Q: What does HSE06 give for Co incorporated on the Ni sublattice in cubic ScRhNi4 (F-43m, #216) (1 out of 16) (remark: doubtful: the cells may be in different spin or electronic states, so their differences needn't come from the stated change)?
A: The average DOS within approximately ±0.4 eV of the Fermi level is 0.332 states/eV per atom, the electron spin polarization in an energy window around EF is -22.36 %, the total spin magnetic moment of the cell is 13.72 μB and the largest atomic spin magnetic moment is 2.285 μB.

Q: What does HSE12s give for a neutral S vacancy in La3N2S (P-3m1) (24-atom cell)?
A: The average DOS within approximately ±0.4 eV of the Fermi level is 0.312 states/eV per atom.